Computed values

* Y2Co2Ga (space group P4/mbm), neutral Ga vacancy, 30-atom cell: PBEsol+DMFT largest lasting moment of a d shell in the paramagnet 0.351 μB, largest instantaneous moment of a d shell 1.455 μB
* InPd2O4 (space group I41/a), neutral point defect Va_In, 28-atom cell: PBEsol+DMFT largest lasting moment of a d shell in the paramagnet 0.158 μB, largest instantaneous moment of a d shell 1.136 μB
* trirutile VTa2O6, point defect Se_O (site 2 of 2), 1 in 24: PBEsol+DMFT (remark: not the ground state) largest lasting moment of a d shell in the paramagnet 2.924 μB, largest instantaneous moment of a d shell 3.013 μB
* Li2PdZnO4 (space group P2/m): PBEsol+DMFT largest lasting moment of a d shell in the paramagnet 0.014 μB, largest instantaneous moment of a d shell 1.098 μB
* Ga2NiCo2IrMn2 (space group P-4m2): PBEsol+DMFT largest lasting moment of a d shell in the paramagnet 3.501 μB, largest instantaneous moment of a d shell 3.672 μB
* FeMn3Ti4 (space group P4/mmm): PBEsol+DMFT largest lasting moment of a d shell in the paramagnet 0.824 μB, largest instantaneous moment of a d shell 2.151 μB
* 2H-BaNiO3 (space group P63/mmc): PBEsol+DMFT largest lasting moment of a d shell in the paramagnet 0.060 μB, largest instantaneous moment of a d shell 1.180 μB
* Ta2NbB6 (space group P-31m): PBEsol+DMFT largest lasting moment of a d shell in the paramagnet 0.103 μB, largest instantaneous moment of a d shell 1.677 μB
* VMoP2 (space group P-3m1): PBEsol+DMFT largest lasting moment of a d shell in the paramagnet 0.162 μB, largest instantaneous moment of a d shell 1.842 μB
* CuPtO2 (space group R-3m): PBEsol+DMFT largest lasting moment of a d shell in the paramagnet 0.513 μB, largest instantaneous moment of a d shell 0.959 μB, mass enhancement of the quasiparticles 1.929
* GaPtCoMn (space group F-43m), (110)-oriented surface, 6.3 Å film: PBEsol+DMFT largest lasting moment of a d shell in the paramagnet 3.919 μB, largest instantaneous moment of a d shell 4.016 μB
* Pd8SbTe2 (space group C2/m), (100)-oriented surface, 7.1 Å film: PBEsol+DMFT largest lasting moment of a d shell in the paramagnet 0.020 μB, largest instantaneous moment of a d shell 0.690 μB, mass enhancement of the quasiparticles 1.045